Calculations on tetramethylethylenediamine adsorbed on bare Cu(111) (0.67 intact molecules per nm²) with rev-vdW-DF2 yield a shortest bond from adsorbate N to surface Cu of 2.34 Å.